First-principles data

Heusler ErCu₂In was studied in DFT-r2SCAN, where its shear modulus equals 46.5 GPa, its Young's modulus equals 121 GPa, its Poisson ratio equals 0.30, its density equals 9.75 g/cm³, its hydrostatic bulk modulus equals 99.2 GPa and its universal anisotropy index equals 0.34.

Within DFT-r2SCAN, Ti₂RuIr in P4/mmm is found to have a shear modulus of 95.9 GPa, a Young's modulus of 254 GPa, a Poisson ratio of 0.32, a density of 11 g/cm³, a hydrostatic bulk modulus of 236 GPa and a universal anisotropy index of 0.21.

MgCu₂In in Fm-3m was studied in DFT-r2SCAN, where its shear modulus equals 43.4 GPa, its Young's modulus equals 113 GPa, its Poisson ratio equals 0.30, its density equals 7.09 g/cm³, its hydrostatic bulk modulus equals 94.1 GPa and its universal anisotropy index equals 3.1.

Within DFT-r2SCAN, Ti5Zn2C3 in R-3m is found to have a shear modulus of 92.0 GPa, a Young's modulus of 228 GPa, a Poisson ratio of 0.24, a density of 5.18 g/cm³, a hydrostatic bulk modulus of 144 GPa and a universal anisotropy index of 0.58.